Task: estimate the LAK on r²SCAN geometries result for an O atom (bonded to 2 In and 1 Ga; 2.61 Å from the defect) at interstitial H (charge -1; as H on metal; nearest metals Ga at 1.6 Å, In at 2.1 Å, In at 2.7 Å, Zn at 3.3 Å and In at 3.4 Å) in amorphous InGaZnO4 (remark: such values missed their lab check; a learned potential made the glass; usually not the lowest form at this charge).
Answer: ¹⁷O quadrupolar coupling constant C_Q 3.75 MHz

Q: What does r²SCAN give for an O atom (bonded to 3 Ga; 2.89 Å from the defect) at an O vacancy holding two H (charge +2; as one H on metal and a hydroxyl; the missing O was bonded to 3 Ga; nearest metals Ga at 1.8 Å, Ga at 1.9 Å, Ga at 2.2 Å, Ga at 3.4 Å and Ga at 3.7 Å) in amorphous Ga-Zn oxide (Ga:Zn = 5:1) (remark: not checked against measurements; a learned potential made the glass; without the cell's charged background, about 0.2 eV higher per unit of positive charge; with the core hole its sign may differ)?
A: The O 1s binding energy shift without final-state effects, relative to the O average in the defect-free film is 0.29 eV and the initial-state chemical shift of the O 1s XPS binding energy from the same atom's defect-free value is 0.27 eV.

Q: What does a mean-field microkinetic model on RPBE//rev-vdW-DF2 (worse than guessing on published processes) give for thermal ALD of iridium on the Ir(211) surface from sequential doses of (methylcyclopentadienyl)(1,3-cyclohexadiene)iridium(I) and N2H4 (doses: 10 Pa for 2 s then 100 Pa for 10 s, with 5 s purges, chd: 1,3-cyclohexadiene) (remark: this model missed its lab check; every site acts as a step edge in the model; the precursor already loosens a ligand as it lands; the model has no sink for the precursor's carbon, so any that stays limits growth)?
A: The lower limit of the ALD temperature window (scanned from 50 to 400 °C) is 250 °C.

Task: estimate the r²SCAN+rVV10 result for monoclinic (P21/c) HfO2 (clamped to the polar phase's (101) plane at +1% biaxial strain, in its own lowest orientation) (remark: the monoclinic phase is strongly distorted).
Answer: mass density 9.755 g/cm³ and effective frequency of the polar phonons 198 cm⁻¹

Task: estimate the RPBE at r²SCAN's lattice result for C on O's site next to C on O's site in β-Ga2O3 [C2/m] (charge -2, at a 3-fold site of O, Ci but nearly C2h symmetry, local vibrational mode: the 2nd highest of 3, shared by the defect's C and C) (remark: its lab check passed, but had no case like this; may lie within the host's longitudinal optical band).
Answer: harm. freq. 847 cm⁻¹

Q: What does r²SCAN+rVV10 give for NH3 adsorbed on Si(100)-(2×1), with one NH2 and one H on each dimer, and every NH2 on the same side of the row (coverage 0.85 per nm², intact)?
A: The shortest hydrogen bond donated by surface N-H groups, H···N distance is 2.04 Å and the largest change in N-H bond length on adsorption is 0.008 Å.

Task: estimate the DD-r²SCAN + one-dimensional multiphonon theory with HSE06 coupling result for Co on Hf's site in HfZrO4 [Pc] (net spin 4 μB at charge +1 and 5 μB at charge 0, in a metastable form at charge +1) (remark: the same atoms are lower as another defect; may be a broken-symmetry spin state; the host also self-traps holes; from an extrapolated curve; near or past the s-wave limit, so it only shows fast capture; such values missed their lab check badly, and real capture can be far faster).
Answer: direct MPE hole capture cross section at 300 K (initial charge 0) 3.6e-14 cm²

Q: What does harmonic transition-state theory on r²SCAN+rVV10//rev-vdW-DF2 give for cleavage of hydrogen from surface-bound CH3NH2, with CH2NH2 and H both staying adsorbed, on Mo3Si(110) terminated by silicon (remark: the same calculation in rev-vdW-DF2 missed its lab check on barriers)?
A: The log10 of the forward rate constant in s⁻¹ at 200 °C is -2.5, the log10 of the forward rate constant in s⁻¹ at 300 °C is 0.1, the log10 of the forward rate constant in s⁻¹ at 400 °C is 2.0, the log10 of the reverse rate coefficient in s⁻¹ per surface site at 300 °C, for unit coverages of the reacting species is 3.1 and the base-10 logarithm of the reactive sticking coefficient at 300 °C is -5.7.

Q: What does r²SCAN+rVV10 give for a freestanding (001)-oriented monoclinic ZrO2 (P21/c) thin film with a thickness of 6 cation layers (surface loading of 1 H2O for every 27 Å² of each face) (remark: not checked against measurements; sensitive to the arrangement of H)?
A: The absolute vacuum-level difference between the two surfaces is 0.00 eV and the shift in bulk-based ionization potential from the bare-slab value (averaged over both surfaces) is -0.55 eV.

Task: estimate the HSE06 + Boltzmann transport with a constant mean free path result for NiPdSi [P-62m] (r2SCAN-relaxed structure) (remark: the same calculation in r2SCAN missed its lab check; the mean Hall coefficient's sign depends on the scattering that is assumed).
Answer: ordinary Hall effect (OHE) coefficient in a weak a-axis magnetic field at 295 K (negative for electrons) 6.81 ×10⁻¹⁰ m³/C, ordinary Hall coefficient R0 in the low-field limit (T = 295 K, H ∥ c, negative for electrons) -7.45 ×10⁻¹⁰ m³/C and ordinary RH at 295 K (low-field limit, directional average, negative if electron-like) 2.06 ×10⁻¹⁰ m³/C

Q: What does DD-PBE0 on HSE06 geometries give for the V_O defect in cubic Y2O3 [Ia-3] (charge +1, spin 1/2, about C1 symmetry, nucleus: Y with 5 O at 2.17 to 2.27 Å, 4.23 Å from the atom with the most spin) (remark: hardly checked against measurements for such a metal; the orbital term is left out, and may be large; the isotropic part lacks core polarization)?
A: The isotropic hyperfine constant a of yttrium-89 is -42.5 MHz and the axial component b of the ⁸⁹Y hyperfine tensor (where A∥ = a + 2b) is -5.36 MHz.

Q: What does PBEsol give for wurtzite GaN with Sc on 50% of the cation sites, with the dopants filling whole columns along c (stress-free, Ga24Sc24N48 cell, lowest unconstrained path found for polarization reversal in 48 formula units) (remark: not checked against measurements)?
A: The polarisation switching barrier is 57.3 meV per formula unit.